Relaxed structures from a DFT study of H2 adsorbed on Rh(211) precovered with 2.2 acac per nm²

They can include metastable forms and reference structures, such as a clean host or a free molecule. Learned potentials proposed many of the starting structures, and made any amorphous part.

A slab (C20H30O8Rh120), relaxed in rev-vdW-DF2 with the first 60 atoms held:
178
Lattice="13.4753 0 0 -2.6951 13.2031 0 0 0 25" pbc="T T F"
Rh 6.738 0 6
Rh -0.27 1.32 6
Rh 6.199 2.641 6
Rh -0.808 3.961 6
Rh 5.66 5.281 6
Rh -1.347 6.601 6
Rh 5.121 7.922 6
Rh -1.887 9.242 6
Rh 4.582 10.562 6
Rh -2.426 11.883 6
Rh 2.156 0.44 6.778
Rh 8.624 1.76 6.778
Rh 1.617 3.081 6.778
Rh 8.085 4.401 6.778
Rh 1.078 5.721 6.778
Rh 7.546 7.042 6.778
Rh 0.539 8.362 6.778
Rh 7.007 9.682 6.778
Rh 0 11.002 6.778
Rh 6.468 12.323 6.778
Rh 11.05 0.88 7.556
Rh 4.043 2.2 7.556
Rh 10.511 3.521 7.556
Rh 3.504 4.841 7.556
Rh 9.972 6.161 7.556
Rh 2.965 7.482 7.556
Rh 9.433 8.802 7.556
Rh 2.426 10.122 7.556
Rh 8.894 11.443 7.556
Rh 1.887 12.763 7.556
Rh 0 0 8.334
Rh 6.468 1.32 8.334
Rh -0.539 2.641 8.334
Rh 5.929 3.961 8.334
Rh -1.078 5.281 8.334
Rh 5.39 6.601 8.334
Rh -1.617 7.922 8.334
Rh 4.851 9.242 8.334
Rh -2.156 10.562 8.334
Rh 4.312 11.883 8.334
Rh 8.894 0.44 9.112
Rh 1.887 1.76 9.112
Rh 8.355 3.081 9.112
Rh 1.347 4.401 9.112
Rh 7.816 5.721 9.112
Rh 0.808 7.042 9.112
Rh 7.277 8.362 9.112
Rh 0.27 9.682 9.112
Rh 6.738 11.002 9.112
Rh -0.269 12.323 9.112
Rh 4.312 0.88 9.89
Rh 10.78 2.2 9.89
Rh 3.773 3.521 9.89
Rh 10.241 4.841 9.89
Rh 3.234 6.161 9.89
Rh 9.702 7.482 9.89
Rh 2.695 8.802 9.89
Rh 9.163 10.122 9.89
Rh 2.156 11.443 9.89
Rh 8.624 12.763 9.89
Rh 13.194 1.316 10.647
Rh 6.181 2.638 10.648
Rh 5.648 5.27 10.641
Rh 5.104 7.916 10.641
Rh 4.021 13.199 10.648
Rh 12.646 3.955 10.658
Rh 12.109 6.594 10.65
Rh 11.564 9.242 10.657
Rh 4.558 10.56 10.651
Rh 11.038 11.882 10.652
Rh 2.141 0.435 11.449
Rh 8.596 1.758 11.395
Rh 1.59 3.066 11.417
Rh 8.059 4.403 11.429
Rh 1.061 5.715 11.391
Rh 7.535 7.029 11.414
Rh 0.507 8.361 11.396
Rh 6.989 9.67 11.393
Rh -0.015 11.01 11.418
Rh 6.446 12.314 11.389
Rh 11.049 0.888 12.178
Rh 4.029 2.209 12.249
Rh 10.519 3.512 12.232
Rh 3.505 4.839 12.175
Rh 9.97 6.157 12.2
Rh 2.96 7.487 12.2
Rh 9.443 8.818 12.249
Rh 2.429 10.105 12.237
Rh 8.898 11.437 12.196
Rh 1.875 12.767 12.21
Rh 0.004 -0.001 12.989
Rh 6.46 1.314 13.017
Rh 12.915 2.655 13.011
Rh 5.926 3.954 13.021
Rh -1.059 5.295 13.032
Rh 5.406 6.602 12.972
Rh 11.853 7.919 13.021
Rh 4.865 9.245 13.003
Rh -2.151 10.564 13.019
Rh 4.315 11.885 13.024
Rh 8.849 0.436 13.672
Rh 8.348 3.039 13.687
Rh 1.328 4.416 13.678
Rh 0.79 7.035 13.685
Rh 7.264 8.363 13.677
Rh 0.263 9.639 13.681
Rh 6.697 11.009 13.672
Rh 1.851 1.771 13.82
Rh 7.794 5.726 13.766
Rh -0.294 12.294 13.772
Rh 3.257 6.157 14.432
Rh 8.589 12.765 14.419
Rh 4.339 0.886 14.454
Rh 10.745 2.164 14.489
Rh 3.783 3.569 14.492
Rh 10.201 4.829 14.482
Rh 9.687 7.479 14.464
Rh 2.728 8.765 14.482
Rh 9.074 10.154 14.504
Rh 2.143 11.419 14.464
H 0.875 1.822 15.237
H 1.673 1.541 15.513
O -0.706 11.832 15.842
O 7.342 5.504 15.852
H 6.093 8.267 16.131
H 5.208 6.097 16.278
C 4.163 6.424 16.34
H -1.039 9.292 16.252
C 0.2 11.065 16.327
H 8.692 0.41 16.447
O 3.994 0.666 16.445
O 11.042 1.572 16.424
O 3.652 4.106 16.438
H -1.024 6.336 16.414
O 9.9 7.081 16.424
H 5.067 9.722 16.362
O 8.149 10.369 16.382
C 9.248 12.545 16.429
C 10.819 0.253 16.467
C 8.048 4.706 16.535
C 9.5 4.667 16.515
C 3.197 5.359 16.515
C 10.365 5.843 16.483
C 3.979 7.859 16.464
C 1.574 11.462 16.547
H 10.243 12.988 16.55
O 2.826 8.448 16.575
C 2.061 12.82 16.601
H 6.581 0.724 16.697
C 5.225 8.68 16.672
C 9.181 11.096 16.685
H 1.14 4.823 16.752
H 0.653 9.005 16.816
C -0.197 9.697 16.831
H 6.588 11.979 16.891
H 9.937 3.795 17.011
H 12.124 4.666 16.976
C 11.773 5.706 17.01
H 2.201 10.711 17.038
C 6.772 13.055 16.991
H 6.291 3.608 17.123
H 1.494 6.551 17.113
H 4.083 12.181 17.062
C 1.865 5.523 17.192
C 3.43 13.055 17.181
H 10.33 9.438 17.438
H 7.862 2.8 17.518
C 7.327 3.76 17.456
C 10.195 10.512 17.623
H 11.144 11.053 17.56
H 5.478 8.664 17.749
H -0.523 9.796 17.882
H 9.407 0.137 18.058
H 11.803 6.065 18.055
H 6.017 0.075 18.257
H 1.981 5.261 18.259
H 7.314 4.19 18.472
H 9.797 10.636 18.648

A slab (C20H30O8Rh120), relaxed in rev-vdW-DF2 with the first 60 atoms held:
178
Lattice="13.4753 0 0 -2.6951 13.2031 0 0 0 25" pbc="T T F"
Rh 6.738 0 6
Rh -0.27 1.32 6
Rh 6.199 2.641 6
Rh -0.808 3.961 6
Rh 5.66 5.281 6
Rh -1.347 6.601 6
Rh 5.121 7.922 6
Rh -1.887 9.242 6
Rh 4.582 10.562 6
Rh -2.426 11.883 6
Rh 2.156 0.44 6.778
Rh 8.624 1.76 6.778
Rh 1.617 3.081 6.778
Rh 8.085 4.401 6.778
Rh 1.078 5.721 6.778
Rh 7.546 7.042 6.778
Rh 0.539 8.362 6.778
Rh 7.007 9.682 6.778
Rh 0 11.002 6.778
Rh 6.468 12.323 6.778
Rh 11.05 0.88 7.556
Rh 4.043 2.2 7.556
Rh 10.511 3.521 7.556
Rh 3.504 4.841 7.556
Rh 9.972 6.161 7.556
Rh 2.965 7.482 7.556
Rh 9.433 8.802 7.556
Rh 2.426 10.122 7.556
Rh 8.894 11.443 7.556
Rh 1.887 12.763 7.556
Rh 0 0 8.334
Rh 6.468 1.32 8.334
Rh -0.539 2.641 8.334
Rh 5.929 3.961 8.334
Rh -1.078 5.281 8.334
Rh 5.39 6.601 8.334
Rh -1.617 7.922 8.334
Rh 4.851 9.242 8.334
Rh -2.156 10.562 8.334
Rh 4.312 11.883 8.334
Rh 8.894 0.44 9.112
Rh 1.887 1.76 9.112
Rh 8.355 3.081 9.112
Rh 1.347 4.401 9.112
Rh 7.816 5.721 9.112
Rh 0.808 7.042 9.112
Rh 7.277 8.362 9.112
Rh 0.27 9.682 9.112
Rh 6.738 11.002 9.112
Rh -0.269 12.323 9.112
Rh 4.312 0.88 9.89
Rh 10.78 2.2 9.89
Rh 3.773 3.521 9.89
Rh 10.241 4.841 9.89
Rh 3.234 6.161 9.89
Rh 9.702 7.482 9.89
Rh 2.695 8.802 9.89
Rh 9.163 10.122 9.89
Rh 2.156 11.443 9.89
Rh 8.624 12.763 9.89
Rh 6.181 2.637 10.644
Rh 12.116 6.597 10.644
Rh 11.571 9.238 10.645
Rh 4.03 13.197 10.645
Rh 13.186 1.314 10.651
Rh 12.642 3.958 10.653
Rh 5.635 5.28 10.655
Rh 5.1 7.915 10.651
Rh 4.558 10.559 10.653
Rh 11.025 11.882 10.654
Rh 2.136 0.439 11.39
Rh 8.614 1.749 11.414
Rh 1.585 3.08 11.402
Rh 8.065 4.393 11.394
Rh 1.052 5.722 11.43
Rh 7.526 7.04 11.391
Rh 0.53 8.351 11.415
Rh 6.976 9.681 11.401
Rh -0.022 10.995 11.395
Rh 6.442 12.323 11.43
Rh 11.047 0.871 12.201
Rh 4.037 2.209 12.206
Rh 10.518 3.531 12.235
Rh 3.507 4.827 12.245
Rh 9.977 6.167 12.18
Rh 2.961 7.472 12.204
Rh 9.428 8.807 12.207
Rh 2.433 10.133 12.236
Rh 8.898 11.43 12.241
Rh 1.892 12.769 12.179
Rh 0.016 0.003 13.035
Rh 6.491 1.334 12.982
Rh 12.931 2.633 13.021
Rh 5.94 3.965 13.007
Rh 12.388 5.283 13.019
Rh 5.405 6.604 13.038
Rh -1.593 7.937 12.982
Rh 4.845 9.232 13.021
Rh -2.149 10.568 13.008
Rh 4.305 11.883 13.02
Rh 1.86 1.755 13.69
Rh 8.356 3.102 13.683
Rh 1.326 4.361 13.691
Rh 7.793 5.724 13.675
Rh 7.249 8.355 13.69
Rh 0.27 9.707 13.683
Rh 6.718 10.96 13.69
Rh -0.293 12.326 13.676
Rh 8.87 0.449 13.763
Rh 0.782 7.049 13.765
Rh 4.328 0.871 14.434
Rh 9.725 7.472 14.441
Rh 10.781 2.199 14.452
Rh 3.775 3.484 14.49
Rh 10.194 4.859 14.496
Rh 3.185 6.142 14.486
Rh 2.695 8.804 14.451
Rh 9.155 10.084 14.487
Rh 2.108 11.464 14.499
Rh 8.571 12.742 14.488
O 8.374 0.202 15.831
O 0.293 6.796 15.84
H 7.137 2.918 16.189
H -1.811 10.866 16.219
H 6.239 0.789 16.317
H 6.119 4.392 16.282
H 11.616 7.285 16.347
H -0.859 9.344 16.254
C 5.194 1.12 16.364
O 10.861 1.831 16.423
O 9.955 5.375 16.438
C 10.587 7.661 16.385
O 2.695 8.475 16.432
O 1.964 12.012 16.44
C 4.216 0.066 16.516
C 11.362 0.612 16.509
H -0.037 1.154 16.466
C 5.009 2.555 16.473
C 1.029 5.962 16.453
C 2.476 6.049 16.529
C 9.563 6.647 16.517
C 3.242 7.281 16.534
H 5.303 7.885 16.474
C 10.463 9.098 16.488
C 6.392 12.599 16.498
C 7.845 12.614 16.519
O 3.857 3.15 16.578
O 9.342 9.748 16.569
C 6.258 3.375 16.672
H 7.464 6.261 16.66
C -1.731 9.87 16.674
H -0.555 12.783 16.703
H -0.638 4.631 16.771
H 2.961 5.2 17.019
H 8.302 11.754 17.017
C 12.762 0.527 17.066
H 2.534 1.288 17.109
H 5.051 6.235 17.128
C 4.645 7.253 17.09
H 7.934 7.937 17.113
H 4.631 11.495 17.068
H 10.44 12.698 17.078
C 2.876 0.248 17.172
H 0.975 3.94 17.204
C 0.349 4.845 17.201
C 8.224 6.88 17.157
H 6.187 10.601 17.252
C 5.688 11.579 17.35
H 6.468 3.434 17.756
H -1.557 9.993 17.759
H 12.758 0.921 18.098
H 4.628 7.673 18.111
H 8.282 6.561 18.213
H 0.271 13.161 18.235
H 9.134 2.019 18.312
H 0.213 5.155 18.252
H 5.764 11.874 18.41
H 8.751 1.827 18.932

A slab (C20H30O8Rh120), relaxed in rev-vdW-DF2 with the first 60 atoms held:
178
Lattice="13.4753 0 0 -2.6951 13.2031 0 0 0 25" pbc="T T F"
Rh 6.738 0 6
Rh -0.27 1.32 6
Rh 6.199 2.641 6
Rh -0.808 3.961 6
Rh 5.66 5.281 6
Rh -1.347 6.601 6
Rh 5.121 7.922 6
Rh -1.887 9.242 6
Rh 4.582 10.562 6
Rh -2.426 11.883 6
Rh 2.156 0.44 6.778
Rh 8.624 1.76 6.778
Rh 1.617 3.081 6.778
Rh 8.085 4.401 6.778
Rh 1.078 5.721 6.778
Rh 7.546 7.042 6.778
Rh 0.539 8.362 6.778
Rh 7.007 9.682 6.778
Rh 0 11.002 6.778
Rh 6.468 12.323 6.778
Rh 11.05 0.88 7.556
Rh 4.043 2.2 7.556
Rh 10.511 3.521 7.556
Rh 3.504 4.841 7.556
Rh 9.972 6.161 7.556
Rh 2.965 7.482 7.556
Rh 9.433 8.802 7.556
Rh 2.426 10.122 7.556
Rh 8.894 11.443 7.556
Rh 1.887 12.763 7.556
Rh 0 0 8.334
Rh 6.468 1.32 8.334
Rh -0.539 2.641 8.334
Rh 5.929 3.961 8.334
Rh -1.078 5.281 8.334
Rh 5.39 6.601 8.334
Rh -1.617 7.922 8.334
Rh 4.851 9.242 8.334
Rh -2.156 10.562 8.334
Rh 4.312 11.883 8.334
Rh 8.894 0.44 9.112
Rh 1.887 1.76 9.112
Rh 8.355 3.081 9.112
Rh 1.347 4.401 9.112
Rh 7.816 5.721 9.112
Rh 0.808 7.042 9.112
Rh 7.277 8.362 9.112
Rh 0.27 9.682 9.112
Rh 6.738 11.002 9.112
Rh -0.269 12.323 9.112
Rh 4.312 0.88 9.89
Rh 10.78 2.2 9.89
Rh 3.773 3.521 9.89
Rh 10.241 4.841 9.89
Rh 3.234 6.161 9.89
Rh 9.702 7.482 9.89
Rh 2.695 8.802 9.89
Rh 9.163 10.122 9.89
Rh 2.156 11.443 9.89
Rh 8.624 12.763 9.89
Rh 6.181 2.637 10.645
Rh 12.115 6.596 10.645
Rh 11.571 9.239 10.644
Rh 4.031 13.198 10.644
Rh 13.185 1.313 10.651
Rh 12.643 3.957 10.653
Rh 5.635 5.28 10.654
Rh 5.101 7.915 10.651
Rh 4.557 10.56 10.653
Rh 11.025 11.881 10.655
Rh 2.135 0.438 11.391
Rh 8.616 1.749 11.415
Rh 1.586 3.079 11.4
Rh 8.063 4.393 11.395
Rh 1.051 5.722 11.43
Rh 7.527 7.041 11.39
Rh 0.529 8.35 11.414
Rh 6.975 9.682 11.402
Rh -0.02 10.994 11.394
Rh 6.442 12.324 11.43
Rh 11.046 0.871 12.204
Rh 4.038 2.206 12.207
Rh 10.518 3.532 12.235
Rh 3.508 4.828 12.24
Rh 9.977 6.167 12.179
Rh 2.962 7.473 12.201
Rh 9.427 8.811 12.206
Rh 2.432 10.133 12.235
Rh 8.897 11.428 12.245
Rh 1.891 12.769 12.18
Rh 0.015 0.002 13.038
Rh 6.492 1.336 12.982
Rh 12.93 2.631 13.02
Rh 5.936 3.966 13.008
Rh 12.39 5.281 13.02
Rh 5.406 6.605 13.034
Rh -1.594 7.936 12.982
Rh 4.845 9.235 13.021
Rh -2.146 10.566 13.007
Rh 4.302 11.885 13.019
Rh 1.859 1.754 13.689
Rh 8.355 3.106 13.683
Rh 1.328 4.358 13.689
Rh 7.792 5.724 13.676
Rh 7.249 8.356 13.689
Rh 0.271 9.703 13.683
Rh 6.716 10.962 13.692
Rh -0.293 12.326 13.675
Rh 8.867 0.448 13.764
Rh 0.784 7.05 13.762
Rh 4.336 0.871 14.441
Rh 9.717 7.472 14.434
Rh 10.78 2.204 14.45
Rh 3.763 3.482 14.486
Rh 10.193 4.862 14.499
Rh 3.178 6.139 14.488
Rh 2.695 8.8 14.453
Rh 9.165 10.085 14.49
Rh 2.109 11.46 14.496
Rh 8.578 12.744 14.486
O 8.388 0.203 15.843
O 0.282 6.8 15.828
H 6.29 4.257 16.213
H -0.957 9.524 16.192
H 6.231 0.678 16.346
H 7.239 2.732 16.266
H 11.622 7.394 16.321
H -1.978 10.997 16.281
C 5.203 1.057 16.384
O 10.781 1.882 16.433
O 10.046 5.411 16.44
C 10.577 7.724 16.365
O 2.775 8.426 16.423
O 1.869 11.976 16.437
C 6.432 12.557 16.436
C 4.176 0.046 16.516
C 11.332 0.691 16.538
H -0.084 1.301 16.47
C 5.083 2.495 16.489
C 0.993 5.998 16.502
C 2.446 6.006 16.516
C 9.601 6.667 16.515
C 3.272 7.205 16.508
H 5.349 7.744 16.472
C 10.389 9.159 16.472
C 7.876 12.659 16.532
O 3.963 3.148 16.567
O 9.237 9.751 16.578
C 6.366 3.264 16.676
H 7.524 6.182 16.691
C -1.838 9.981 16.673
H 4.802 11.164 16.653
H -0.619 12.869 16.665
H 2.901 5.145 17.016
H 8.365 11.81 17.018
C 12.737 0.668 17.089
H 2.55 1.34 17.116
H -0.778 4.929 17.105
H 5.042 6.083 17.078
C 4.671 7.116 17.068
H 7.916 7.888 17.105
C 5.755 11.412 17.14
H 10.45 12.854 17.129
C 2.838 0.283 17.16
H 0.762 4.001 17.242
C 8.258 6.848 17.166
H 6.411 10.53 17.185
C 0.287 4.988 17.363
H 6.533 3.395 17.761
H -1.63 10.041 17.757
H 12.721 1.091 18.109
H 4.664 7.507 18.102
H 8.343 6.554 18.228
H 5.538 11.72 18.179
H 0.203 13.167 18.216
H 1.044 8.624 18.3
H 0.397 5.269 18.424
H 0.653 8.438 18.917

A slab (C20H30O8Rh120), relaxed in rev-vdW-DF2 with the first 60 atoms held:
178
Lattice="13.4753 0 0 -2.6951 13.2031 0 0 0 25" pbc="T T F"
Rh 6.738 0 6
Rh -0.27 1.32 6
Rh 6.199 2.641 6
Rh -0.808 3.961 6
Rh 5.66 5.281 6
Rh -1.347 6.601 6
Rh 5.121 7.922 6
Rh -1.887 9.242 6
Rh 4.582 10.562 6
Rh -2.426 11.883 6
Rh 2.156 0.44 6.778
Rh 8.624 1.76 6.778
Rh 1.617 3.081 6.778
Rh 8.085 4.401 6.778
Rh 1.078 5.721 6.778
Rh 7.546 7.042 6.778
Rh 0.539 8.362 6.778
Rh 7.007 9.682 6.778
Rh 0 11.002 6.778
Rh 6.468 12.323 6.778
Rh 11.05 0.88 7.556
Rh 4.043 2.2 7.556
Rh 10.511 3.521 7.556
Rh 3.504 4.841 7.556
Rh 9.972 6.161 7.556
Rh 2.965 7.482 7.556
Rh 9.433 8.802 7.556
Rh 2.426 10.122 7.556
Rh 8.894 11.443 7.556
Rh 1.887 12.763 7.556
Rh 0 0 8.334
Rh 6.468 1.32 8.334
Rh -0.539 2.641 8.334
Rh 5.929 3.961 8.334
Rh -1.078 5.281 8.334
Rh 5.39 6.601 8.334
Rh -1.617 7.922 8.334
Rh 4.851 9.242 8.334
Rh -2.156 10.562 8.334
Rh 4.312 11.883 8.334
Rh 8.894 0.44 9.112
Rh 1.887 1.76 9.112
Rh 8.355 3.081 9.112
Rh 1.347 4.401 9.112
Rh 7.816 5.721 9.112
Rh 0.808 7.042 9.112
Rh 7.277 8.362 9.112
Rh 0.27 9.682 9.112
Rh 6.738 11.002 9.112
Rh -0.269 12.323 9.112
Rh 4.312 0.88 9.89
Rh 10.78 2.2 9.89
Rh 3.773 3.521 9.89
Rh 10.241 4.841 9.89
Rh 3.234 6.161 9.89
Rh 9.702 7.482 9.89
Rh 2.695 8.802 9.89
Rh 9.163 10.122 9.89
Rh 2.156 11.443 9.89
Rh 8.624 12.763 9.89
Rh 13.188 1.316 10.647
Rh 6.182 2.64 10.647
Rh 5.649 5.274 10.643
Rh 12.11 6.594 10.649
Rh 5.103 7.917 10.644
Rh 11.567 9.242 10.645
Rh 11.033 11.884 10.65
Rh 4.021 13.199 10.646
Rh 12.646 3.957 10.653
Rh 4.558 10.558 10.653
Rh 2.133 0.438 11.447
Rh 8.594 1.757 11.396
Rh 1.593 3.069 11.41
Rh 8.06 4.404 11.43
Rh 1.062 5.716 11.391
Rh 7.536 7.03 11.413
Rh 0.508 8.362 11.398
Rh 6.988 9.673 11.392
Rh -0.02 11.011 11.425
Rh 6.444 12.316 11.387
Rh 11.046 0.881 12.211
Rh 4.028 2.211 12.244
Rh 10.519 3.508 12.233
Rh 3.509 4.841 12.175
Rh 9.972 6.154 12.198
Rh 2.961 7.49 12.203
Rh 9.446 8.813 12.23
Rh 2.43 10.104 12.242
Rh 8.897 11.442 12.212
Rh 1.876 12.76 12.201
Rh 6.46 1.315 13.014
Rh -0.543 2.66 12.993
Rh 5.927 3.958 13.02
Rh -1.063 5.294 13.031
Rh 5.414 6.613 12.979
Rh 11.857 7.915 13.016
Rh 4.866 9.243 13.014
Rh -2.136 10.563 12.995
Rh 4.314 11.882 13.026
Rh 10.773 13.2 12.994
Rh 8.837 0.43 13.678
Rh 8.347 3.033 13.686
Rh 1.328 4.415 13.672
Rh 0.783 7.036 13.683
Rh 7.286 8.388 13.686
Rh 0.256 9.643 13.686
Rh 6.693 10.995 13.674
Rh 1.857 1.773 13.816
Rh 7.794 5.733 13.763
Rh -0.282 12.313 13.767
Rh 4.36 0.886 14.444
Rh 3.245 6.153 14.425
Rh 10.782 2.179 14.477
Rh 3.787 3.568 14.487
Rh 10.178 4.819 14.49
Rh 9.693 7.482 14.459
Rh 2.699 8.76 14.491
Rh 9.161 10.134 14.476
Rh 2.134 11.419 14.475
Rh 8.525 12.744 14.459
H 0.869 1.859 15.225
H 1.663 1.576 15.511
O 7.288 5.529 15.835
O -0.702 12.053 15.851
H 5.939 8.27 16.2
H 5.109 6.108 16.335
O 9.923 10.516 16.341
H 10.366 13.014 16.289
H 6.924 0.175 16.378
O 4.297 0.628 16.44
O 11.56 1.935 16.386
O 3.587 4.081 16.435
C 4.054 6.407 16.371
O 9.852 7.072 16.418
H -1.33 9.587 16.39
H 4.887 9.711 16.357
C 0.084 11.214 16.404
C 9.299 12.795 16.428
C 7.977 4.729 16.534
C 9.427 4.664 16.509
C 3.107 5.323 16.509
C 10.306 5.832 16.485
H -1.085 6.322 16.467
C 3.826 7.839 16.474
C 1.515 11.405 16.548
C 2.211 12.672 16.54
C 11.098 0.719 16.589
O 2.658 8.402 16.578
C 8.986 11.383 16.615
H 1.049 4.752 16.663
C 5.053 8.684 16.709
H 6.957 2.888 16.793
H 6.837 11.041 16.856
H 9.179 1.545 17.022
H 9.858 3.8 17.023
H 12.048 4.639 16.995
C 11.702 5.681 17.038
H 1.365 6.484 17.048
C -0.516 9.976 17.017
H 2.044 10.578 17.03
C 3.638 12.719 17.032
H 6.466 12.974 16.981
C 1.748 5.46 17.134
H 4.101 11.724 17.053
H 0.246 9.208 17.204
C 9.751 0.643 17.271
C 7.214 3.772 17.407
H 7.915 9.753 17.446
C 7.787 10.84 17.366
H 6.257 4.217 17.71
H 5.26 8.704 17.795
H -0.973 10.263 17.982
H 11.711 6.024 18.088
H 3.647 13.146 18.05
H 1.827 5.192 18.203
H 7.79 3.44 18.28
H 9.902 0.614 18.366
H 7.734 11.277 18.377

A slab (C20H30O8Rh120), relaxed in rev-vdW-DF2 with the first 60 atoms held:
178
Lattice="13.4753 0 0 -2.6951 13.2031 0 0 0 25" pbc="T T F"
Rh 6.738 0 6
Rh -0.27 1.32 6
Rh 6.199 2.641 6
Rh -0.808 3.961 6
Rh 5.66 5.281 6
Rh -1.347 6.601 6
Rh 5.121 7.922 6
Rh -1.887 9.242 6
Rh 4.582 10.562 6
Rh -2.426 11.883 6
Rh 2.156 0.44 6.778
Rh 8.624 1.76 6.778
Rh 1.617 3.081 6.778
Rh 8.085 4.401 6.778
Rh 1.078 5.721 6.778
Rh 7.546 7.042 6.778
Rh 0.539 8.362 6.778
Rh 7.007 9.682 6.778
Rh 0 11.002 6.778
Rh 6.468 12.323 6.778
Rh 11.05 0.88 7.556
Rh 4.043 2.2 7.556
Rh 10.511 3.521 7.556
Rh 3.504 4.841 7.556
Rh 9.972 6.161 7.556
Rh 2.965 7.482 7.556
Rh 9.433 8.802 7.556
Rh 2.426 10.122 7.556
Rh 8.894 11.443 7.556
Rh 1.887 12.763 7.556
Rh 0 0 8.334
Rh 6.468 1.32 8.334
Rh -0.539 2.641 8.334
Rh 5.929 3.961 8.334
Rh -1.078 5.281 8.334
Rh 5.39 6.601 8.334
Rh -1.617 7.922 8.334
Rh 4.851 9.242 8.334
Rh -2.156 10.562 8.334
Rh 4.312 11.883 8.334
Rh 8.894 0.44 9.112
Rh 1.887 1.76 9.112
Rh 8.355 3.081 9.112
Rh 1.347 4.401 9.112
Rh 7.816 5.721 9.112
Rh 0.808 7.042 9.112
Rh 7.277 8.362 9.112
Rh 0.27 9.682 9.112
Rh 6.738 11.002 9.112
Rh -0.269 12.323 9.112
Rh 4.312 0.88 9.89
Rh 10.78 2.2 9.89
Rh 3.773 3.521 9.89
Rh 10.241 4.841 9.89
Rh 3.234 6.161 9.89
Rh 9.702 7.482 9.89
Rh 2.695 8.802 9.89
Rh 9.163 10.122 9.89
Rh 2.156 11.443 9.89
Rh 8.624 12.763 9.89
Rh 6.188 2.633 10.642
Rh 5.642 5.276 10.643
Rh 11.578 9.243 10.649
Rh 4.561 10.557 10.65
Rh 11.035 11.88 10.649
Rh 4.027 13.201 10.645
Rh 13.183 1.315 10.658
Rh 12.648 3.953 10.651
Rh 12.104 6.6 10.652
Rh 5.095 7.92 10.654
Rh 2.133 0.43 11.407
Rh 8.599 1.762 11.429
Rh 1.6 3.076 11.392
Rh 8.076 4.389 11.413
Rh 1.047 5.722 11.4
Rh 7.525 7.031 11.393
Rh 0.512 8.367 11.431
Rh 6.984 9.677 11.391
Rh -0.014 11.002 11.436
Rh 6.437 12.32 11.398
Rh 11.056 0.861 12.24
Rh 4.046 2.201 12.175
Rh 10.509 3.512 12.2
Rh 3.499 4.849 12.204
Rh 9.98 6.171 12.236
Rh 2.965 7.465 12.242
Rh 9.435 8.805 12.179
Rh 2.415 10.116 12.202
Rh 8.884 11.442 12.199
Rh 1.881 12.772 12.244
Rh 13.465 0.016 13.009
Rh 6.464 1.318 13.018
Rh -0.524 2.65 13.035
Rh 5.953 3.973 12.979
Rh 12.391 5.274 13.02
Rh 5.399 6.602 13.006
Rh 11.849 7.918 13.02
Rh 4.862 9.242 13.036
Rh -2.15 10.563 12.983
Rh 4.304 11.872 13.014
Rh 8.868 0.396 13.688
Rh 1.866 1.778 13.673
Rh 1.322 4.397 13.685
Rh 7.818 5.744 13.682
Rh 0.789 7.002 13.691
Rh 7.246 8.358 13.675
Rh 6.705 10.992 13.688
Rh 8.33 3.089 13.761
Rh 0.247 9.672 13.76
Rh -0.284 12.335 13.8
Rh 3.793 3.515 14.433
Rh 2.208 11.442 14.449
Rh 4.329 0.928 14.485
Rh 10.722 2.175 14.483
Rh 10.237 4.839 14.457
Rh 3.238 6.122 14.488
Rh 9.657 7.504 14.488
Rh 2.661 8.777 14.484
Rh 9.17 10.128 14.452
Rh 8.583 12.714 14.478
H -1.228 12.511 15.201
H -0.449 12.122 15.473
O 7.835 2.856 15.838
O -0.205 9.452 15.861
H 6.578 5.533 16.22
H 5.671 3.41 16.344
H 5.568 7.013 16.302
H 11.137 9.898 16.332
C 10.13 10.334 16.33
O 4.085 1.431 16.434
C 4.627 3.743 16.378
O 10.347 4.445 16.424
H -1.006 7.084 16.448
O 9.411 8.054 16.419
C 0.549 8.577 16.404
O 2.148 11.142 16.439
C 8.539 2.031 16.492
C 9.991 2.028 16.509
C 3.645 2.688 16.508
C 10.831 3.219 16.497
H -0.57 3.76 16.465
C 4.445 5.179 16.482
C 1.984 8.716 16.543
C 9.063 9.337 16.479
C 2.722 9.962 16.543
H 4.77 10.613 16.457
O 9.153 12.525 16.524
H 1.565 2.203 16.638
O 3.294 5.778 16.579
C 5.697 5.995 16.694
H 6.962 9.035 16.734
C 10.052 11.69 16.846
H 6.777 0.897 17.002
H 10.439 1.164 17.01
H 12.605 2.072 16.991
C 12.235 3.105 17.041
C -0.111 7.371 17.02
H 2.487 7.869 17.02
C 2.29 2.866 17.135
H 1.949 3.906 17.073
H 0.585 6.525 17.103
H 4.563 8.953 17.1
C 4.134 9.962 17.077
C 7.769 9.621 17.195
H 7.502 10.685 17.162
H 8.338 0.042 17.29
C 7.818 1.011 17.333
H -1.426 11.613 17.673
H 0.452 0.012 17.813
H 5.893 6.053 17.78
C -2.383 12.127 17.841
H -0.442 7.643 18.039
H 12.242 3.445 18.092
H 4.123 10.372 18.103
H 2.354 2.567 18.197
H 7.864 9.297 18.247
H 7.827 1.339 18.387
H 10.747 11.849 18.853
